Simulation summary

Within r2SCAN+rVV10, the (010) face of Mg2HgTe3 [Imm2, orthorhombic] is found to have a surface energy σ of 0.36 J/m2.

The (110) face of PrCoGe3 [I4mm, tetragonal] (non-spin-polarized) was studied in DFT-r2SCAN, where its surface energy σ equals 1.19 J/m2.

The (010) face of Sn2Nb2O7 [C2/m, monoclinic] was studied in DFT-r2SCAN, where its surface energy σ equals 0.17 J/m2.

The (021) face of ScPdZn [Cmcm, orthorhombic] was studied in DFT-r2SCAN, where its surface energy σ equals 1.46 J/m2.

Within DFT-r2SCAN, the (111) surface of Sc6Ni2Pd [Immm] (no spin) is found to have a surface energy σ of 1.45 J/m2.

Within r2SCAN+rVV10, the (010) face of NbBr2Cl2 [Immm, orthorhombic] is found to have a surface energy σ of 0.15 J/m2.

The (102) face of suredaite (PbSnS3) was studied in r2SCAN+rVV10, where its surface energy σ equals 0.41 J/m2.

The (101) surface of Li2SnTeO6 [Pnn2] was studied in DFT-r2SCAN (remark: may be polar), where its surface energy σ equals 1.13 J/m2.

Within DFT-r2SCAN, the (11-20) face of Au2ZnAl2 [P-3m1, trigonal] is found to have a surface energy σ of 1.00 J/m2.

Within DFT-r2SCAN, the (10-17) surface of α-LiAlO2 [R-3m] is found to have a surface energy σ of 1.25 J/m2.

The (113) face of MgCdSe2 [P-4m2, tetragonal] was studied in DFT-r2SCAN, where its surface energy σ equals 0.58 J/m2.

Within DFT-r2SCAN, the (11-26) surface of Zr3N2 [R-3c] is found to have a surface energy σ of 2.18 J/m2.

The (11-22) face of TbHTe [P-6m2, hexagonal] was studied in DFT-r2SCAN, where its surface energy σ equals 0.86 J/m2.

Within DFT-r2SCAN, the (10-10) face of Sr2Rh12Si7 [P-6, hexagonal] is found to have a surface energy σ of 1.76 J/m2.

The (102) face of CuHg2AlSe4 [I-4, tetragonal] was studied in r2SCAN+rVV10 (remark: may be polar), where its surface energy σ equals 0.57 J/m2.

The (001) face of Hf2NbAl [P4/mmm, tetragonal] was studied in DFT-r2SCAN, where its surface energy σ equals 1.79 J/m2.

Within DFT-r2SCAN, the (100) surface of Al2SeO6 [Pnnm] is found to have a surface energy σ of 1.24 J/m2.

The (010) face of Ti3ZnN [Cmcm, orthorhombic] was studied in r2SCAN+rVV10, where its surface energy σ equals 2.18 J/m2.

Within DFT-r2SCAN, the (131) face of Mn5B6 [Cmmm, orthorhombic] is found to have a surface energy σ of 2.28 J/m2.

Within DFT-r2SCAN, the (0001) face of Pd2InSe3 [P-3m1, trigonal] is found to have a surface energy σ of 0.26 J/m2.

The (211) face of Nb3Ga2 [P4/mbm, tetragonal] was studied in DFT-r2SCAN, where its surface energy σ equals 2.27 J/m2.

The (010) face of Sc3In5 [Cmmm, orthorhombic] was studied in DFT-r2SCAN, where its surface energy σ equals 1.00 J/m2.

Within DFT-r2SCAN, the (10-14) face of V3N2 [R-3c, rhombohedral] is found to have a surface energy σ of 2.53 J/m2.

Within DFT-r2SCAN, the (10-11) face of CsLi6NbO6 [R-3m, rhombohedral] (remark: may be polar) is found to have a surface energy σ of 0.71 J/m2.

The (001) face of InNb3O9 [Pmc2_1, orthorhombic] was studied in DFT-r2SCAN (remark: may be polar), where its surface energy σ equals 0.87 J/m2.

Within DFT-r2SCAN, the (001) face of Cu6TaNbTe8 [P-4m2, tetragonal] is found to have a surface energy σ of 0.41 J/m2.

The (001) face of Ba2Sn [Pnma, orthorhombic] was studied in r2SCAN+rVV10, where its surface energy σ equals 0.55 J/m2.

Within DFT-r2SCAN, the (001) face of Sr2Sc2O5 [Cmce, orthorhombic] is found to have a surface energy σ of 0.80 J/m2.

Within DFT-r2SCAN, the (0001) face of Ba4Zn3Ga5 [P-6m2, hexagonal] is found to have a surface energy σ of 0.80 J/m2.

Within r2SCAN+rVV10, the (10-12) face of Y2ScN3 [P-3m1, trigonal] is found to have a surface energy σ of 1.33 J/m2.

Within r2SCAN+rVV10, the (102) face of AgZn2AlSe4 [I-42m, tetragonal] is found to have a surface energy σ of 0.55 J/m2.

The (110) face of LuZrGe4 [Amm2, orthorhombic] was studied in DFT-r2SCAN, where its surface energy σ equals 1.30 J/m2.